{"formula": "antiparallel bilayer of InSe in AbbA CbbC stacking", "case": "bottom-up stacking notation, uppercase anions", "xc": "optB86b-vdW", "remark": "not checked against measurements; sensitive to the choice of valence shells", "energy relative to AbbA BaaB stacking [meV per unit cell]": -7.91, "interlayer separation measured between the facing planes of atoms [Å]": 2.957}
{"formula": "bilayer of GaSe-type In2SSe (Se-In-In-S from the bottom) on InSe midway between AbbA BaaB and AbbA CbbC stacking", "case": "stacking notation starts at the bottom, capitals mark anions, common in-plane lattice imposed on the layers", "xc": "rev-vdW-DF2", "remark": "not checked against measurements; sensitive to the choice of valence shells", "energy relative to AbbA BaaB stacking [meV per unit cell]": 15.11, "interlayer separation measured between the facing planes of atoms [Å]": 3.165}